Task: estimate the HISS+SOC result for Zr2Ge (I4/mcm).
Answer: lowest optical phonon at the zone centre (negative if imaginary) 130.0 cm⁻¹

Q: What does MACE-MPA-0 (machine-learned potential) give for monoclinic Nb4CuAgAl6 (#12)?
A: The shear modulus (Hill average) is 69.61 GPa, the Young's modulus (Hill average) is 180.7 GPa, the Poisson's ratio (Hill average) is 0.298, the longitudinal speed of sound in a polycrystal is 6.307 km/s, the transverse speed of sound in a polycrystal is 3.382 km/s and the elastic Debye temperature is 446.0 K.

Q: What does r2SCAN give for YAlO3 (R-3c)?
A: The formation energy is -3.62 eV per atom.
When YAlO3 (perovskite, Pnma) is measured, the formation enthalpy is -1813.4 kJ/mol, or -3.7589 eV/atom (298 K).

Task: estimate the PET-MAD-S 1.6 (machine-learned potential) result for orthorhombic Y2Pt2Zn (#71).
Answer: volume 20.5 Å³ per atom